First-principles data

LuSi2NbO8 in I-4m2; GGA-PBEsol; polarization-averaged long-wavelength refractive index: 2.131; linear birefringence (e-ray index minus o-ray index): 0.083